compound  space group  system  method  remark  result
Au₃ErLi₂  P4/mmm, no. 123  -  HSE  not the ground state; doubtful  electronic density of states near the Fermi level (within about 0.2 eV) 0.319 states/eV per atom
PbSiCSn  Pmm2  -  MN15-L  -  electronic density of states near the Fermi level (within about 0.2 eV) 0.272 states/eV per atom
Co₄IrTa  F-43m, no. 216  +1.5% biaxial strain parallel to (001)  DFT-LDA  -  electronic density of states near the Fermi level (within about 0.2 eV) 1.769 states/eV per atom; spin polarization P close to the Fermi level -49.95 %; maximum local spin moment 0.952 μ_B
CrFeH  Pmma, no. 51  +1.5% biaxial strain parallel to (100)  LAK  -  electronic density of states near the Fermi level (within about 0.2 eV) 0.727 states/eV per atom
Fe2Ni3Cu  P4/mmm  -0.75% biaxial strain in the (110) plane  r²SCAN  -  electronic density of states near the Fermi level (within about 0.2 eV) 0.617 states/eV per atom; spin polarization P close to the Fermi level -57.14 %; maximum local spin moment 2.862 μ_B
Ba₃Cu₄La  P4/mmm, no. 123  -  GGA-PBEsol  -  electronic density of states near the Fermi level (within about 0.2 eV) 0.929 states/eV per atom
Fe₄GaOs₂Sn  Amm2, no. 38  ε_biax = +2.4% in the (010) plane, all other strains zero  DFT-LDA  -  electronic density of states near the Fermi level (within about 0.2 eV) 1.056 states/eV per atom; spin polarization P close to the Fermi level -12.67 %; maximum local spin moment 2.223 μ_B
Al₃La₂Pd₄Si  P-4m2, no. 115  -  r2SCAN+SOC  doubtful  electronic density of states near the Fermi level (within about 0.2 eV) 0.577 states/eV per atom
Au₂CuLa₂Pt₃  Cm, no. 8  +2.4% biaxial strain parallel to (001)  vdW-DF3-opt2  doubtful  electronic density of states near the Fermi level (within about 0.2 eV) 0.332 states/eV per atom
TaCo2  Fd-3m  on the lattice of PuCo2  PBEsol+SOC  -  electronic density of states near the Fermi level (within about 0.2 eV) 1.547 states/eV per atom; maximum local spin moment 0.486 μ_B; magnitude of the largest atomic orbital magnetic moment 0.041 μ_B
cubic perovskite BaNbO₃  -  -  LAK  -  electronic density of states near the Fermi level (within about 0.2 eV) 0.279 states/eV per atom
AuLi₂  Immm, no. 71  -  r²SCAN  -  electronic density of states near the Fermi level (within about 0.2 eV) 0.258 states/eV per atom; avg. Fermi velocity vF 8.449 10⁵ m/s
BaCo6As2  P4/mmm  -  GGA-PBEsol  -  electronic density of states near the Fermi level (within about 0.2 eV) 1.085 states/eV per atom; spin polarization P close to the Fermi level -26.38 %; maximum local spin moment 1.719 μ_B; MAE per atom (> 0 for easy axis) -0.006 meV atom⁻¹; Ku -0.066 MJ/m³; orbital part of the moment on the most strongly magnetic element 0.045 μ_B
CoMn₅Ni  R3m, no. 160  +2% biaxial strain parallel to (0001)  r2SCAN+rVV10  -  electronic density of states near the Fermi level (within about 0.2 eV) 1.370 states/eV per atom; E(ε) − E(0) 15.61 meV atom⁻¹; average in-plane stress (tensile positive) 11.59 GPa
Cu₄Pd  Immm, no. 71  -  HSE  -  electronic density of states near the Fermi level (within about 0.2 eV) 0.228 states/eV per atom
Al₂Ti₂W  C2/m, no. 12  +2.4% biaxial strain parallel to (001)  rMS-RPBEl  -  electronic density of states near the Fermi level (within about 0.2 eV) 0.773 states/eV per atom